First-principles data

At the r2SCAN+rVV10 level, BaB2Se4 in Cc shows an electron mass (at 11° from a) of 0.92 m_e, an electron mass (along b) of 1.3 m_e and an electron mass (at 11° from the normal to the ab plane) of 2.3 m_e.

According to r²SCAN, La1 N2 Pa1 Se1 in I4mm, #107 has an electron mass (in the ab plane) of 2.7 m_e and an electron mass (along c) of 0.92 m_e.